Compound  System  Method  Remark  Free-surface segregation energy from its most stable form, off the lattice sites beside an empty Al site, in bulk Al (negative if bound) (solute at its most stable site on either fracture surface) [eV]
F segregated at the Σ5 (310)[001] symmetric tilt grain boundary in fcc Al  A = 1.01 nm² per solute  r²SCAN  not checked against measurements  -2.09